| formula | system | method | remark | result |
|---|---|---|---|---|
| Si–H oxidation in Si(GeH3)3–H (SiGe cluster model) by H2O2(aq) | with 3 extra water molecules treated explicitly, 1 mol L⁻¹ etchant, oxidation via a multistep mechanism | PBE0-D3(BJ)/SMD//B3LYP-D4 | this method missed its lab check | Gibbs energy change ΔG for forming the prereaction complex from the separated reactants at 25 °C 25.8 kJ mol⁻¹; relative Gibbs energy of the intermediate adduct (25 °C, separated reactants taken as zero) 100.7 kJ mol⁻¹; Gibbs free energy of TS2 (H–O bond formation, Si–H and O–O bond cleavage) relative to the separated reactants at 25 °C 133.0 kJ mol⁻¹; Gibbs free energy change from the separated reactants to the product complex at 25 °C -382.5 kJ mol⁻¹ |
| OH⁻-mediated Ga–P bond scission in the GaP model cluster Ga(OH)2(H2O)-PH2 in water | hydrolysis in 1 M etchant with 2 extra explicit solvent waters | r2SCAN-D4/SMD//B3LYP-D4 | this method missed its lab check; includes the metal's uptake of water; the metal may hold too few waters | Gibbs energy change ΔG for forming the prereaction complex from the separated reactants at 25 °C -67.5 kJ mol⁻¹; G(TS1) − G(separated reactants) for Ga-O formation and Ga-P cleavage at 25 °C 25.6 kJ mol⁻¹; Gibbs energy of the intermediate relative to the separated reactants (with the bond broken and no new group other than water on the metal, 25 °C) 0.9 kJ/mol; Gibbs energy ΔG of transition state 2 (transfer of hydrogen) relative to the infinitely separated reactants at 25 °C -3.8 kJ mol⁻¹; Gibbs free energy change from the separated reactants to the product complex at 25 °C -65.6 kJ mol⁻¹ |
| HF2⁻-mediated Si–Ge bond scission in the SiGe model cluster Si(OH)3-GeH3 in water | associative pathway, 3 additional explicit waters, etchant concentration 1 mol/L | ωB97M-V/C-PCM//B3LYP-D4 | this method missed its lab check | Gibbs energy change ΔG for forming the prereaction complex from the separated reactants at 25 °C 6.9 kJ mol⁻¹; Gibbs free energy of the first transition state (Si-F bond formation and H transfer) relative to the separated reactants at 25 °C 43.0 kJ mol⁻¹; G_rel of the 1st intermediate (adduct, T = 25 °C, referenced to separated reactants) 21.7 kJ mol⁻¹; Gibbs energy of the Si–Ge cleavage/H-transfer transition state TS2 at 25 °C relative to the reactants at infinite separation 36.1 kJ mol⁻¹; relative Gibbs energy ΔG of INT2 (bond cleaved, incoming group bound to the central atom, 25 °C, separated reactants as zero) 15.2 kJ mol⁻¹; Gibbs free energy change from the separated reactants to the product complex at 25 °C -102.1 kJ mol⁻¹ |
| Ge(OH)3-SiH3 + HO2⁻ reaction in aqueous solution (Ge–Si bond oxidation, SiGe cluster model) | with 3 extra water molecules treated explicitly, 1 mol L⁻¹ etchant, oxidation via a multistep mechanism | LC-ωPBE-D3(BJ)/SMD//B3LYP-D4 | this method missed its lab check | Gibbs energy change ΔG for forming the prereaction complex from the separated reactants at 25 °C -1.4 kJ mol⁻¹; activation free energy from the separated reactants to the first transition state (Si–O bond formation) at 25 °C 20.8 kJ mol⁻¹; ΔG(IM1) vs. separated reactants (bond intact, 25 °C) 10.6 kJ mol⁻¹; ΔG_TS2 relative to the free reactants (Ge-Si breaking, T = 25 °C) 26.0 kJ mol⁻¹; relative Gibbs free energy of intermediate 2 at 25 °C (bond broken and not replaced, separated reactants = 0) -22.9 kJ mol⁻¹; third transition-state free energy at 25 °C for silicon–oxygen bond formation with hydrogen transfer, referenced to infinitely separated reactants 10.6 kJ mol⁻¹ |
| oxidation of the Si-Ge bond in the SiGe cluster model SiH2(OH)-GeH3 by aqueous peracetic acid | with 3 extra water molecules treated explicitly, 1 mol L⁻¹ etchant, oxidation via a multistep mechanism | LC-ωPBE-D3(BJ)/SMD//B3LYP-D4 | this method missed its lab check | Gibbs energy change ΔG for forming the prereaction complex from the separated reactants at 25 °C 16.4 kJ mol⁻¹; Gibbs activation energy ΔG‡ of TS1 measured from the separate reactants (2 H transfers with formation of the Si-O bond, 25 °C) 67.6 kJ mol⁻¹; G_rel of the 1st intermediate (adduct, T = 25 °C, referenced to separated reactants) 65.6 kJ mol⁻¹; free energy of intermediate 2 (an adduct) with respect to the isolated reactants at 25 °C 31.4 kJ mol⁻¹; Gibbs energy of the third transition state relative to the separated reactants (Si-O forms, Ge-O forms, Si-Ge breaks and O-O breaks, 25 °C) 102.1 kJ/mol; Gibbs free energy change from the separated reactants to the product complex at 25 °C -443.2 kJ mol⁻¹ |
| aqueous Si–N hydrolysis (cluster: Si(CH3)(NH2)2-NHSiH3, model for: SiCN, reagent: H2O, assisting species: H3PO4) | associative pathway, 3 additional explicit waters, etchant concentration 1 mol/L | LC-ωPBE-D3(BJ)/SMD//B3LYP-D4 | this method missed its lab check | Gibbs energy change ΔG for forming the prereaction complex from the separated reactants at 25 °C -22.6 kJ mol⁻¹; activation free energy from the separated reactants to the first transition state (Si–O bond formation) at 25 °C 12.9 kJ mol⁻¹; G_rel of the 1st intermediate (adduct, T = 25 °C, referenced to separated reactants) -16.4 kJ mol⁻¹; G_rel of the 2nd TS (2 H transfers, T = 25 °C, zero at isolated reactants) -12.7 kJ mol⁻¹; free energy of intermediate 2 (an adduct) with respect to the isolated reactants at 25 °C -62.5 kJ mol⁻¹; G_rel of the 3rd TS (H transfer, T = 25 °C, zero at separated reactants) -26.8 kJ mol⁻¹ |
| the aqueous cleavage of the Ge-H bond of Ge(GeH3)3-H (a cluster model of germanium) by HF2⁻ | 3 further explicit waters, etchant at 1 mol/L, direct path with no adduct | ωB97M-V/C-PCM//B3LYP-D4 | this method missed its lab check | Gibbs energy change ΔG for forming the prereaction complex from the separated reactants at 25 °C 44.5 kJ mol⁻¹; Gibbs energy of activation Δ‡G from separated reactants (germanium–fluorine bond formation, germanium–hydrogen bond cleavage and hydrogen transfer, T = 25 °C) 141.4 kJ mol⁻¹; Gibbs free energy change from the separated reactants to the product complex at 25 °C 27.5 kJ mol⁻¹ |
| F⁻-mediated splitting of SiF3-OSi(OH)3 (SiO2 model cluster) at its Si–O bond under aqueous conditions | associative pathway, 3 additional explicit waters, etchant concentration 1 mol/L | ωB97M-V/SMD//B3LYP-D4 | this method missed its lab check | Gibbs energy change ΔG for forming the prereaction complex from the separated reactants at 25 °C 14.7 kJ mol⁻¹; G_rel of the 1st intermediate (adduct, T = 25 °C, referenced to separated reactants) -43.0 kJ mol⁻¹; free energy of the second transition state (formation of the Si–O bond) relative to the isolated reactants at 25 °C -16.2 kJ mol⁻¹; free energy of intermediate 2 (an adduct) with respect to the isolated reactants at 25 °C -34.3 kJ mol⁻¹; Gibbs free energy of TS3 (3 H transfers) relative to the separated reactants at 25 °C -0.8 kJ mol⁻¹; Gibbs free energy of the third intermediate (adduct) relative to the separated reactants at 25 °C -14.7 kJ mol⁻¹ |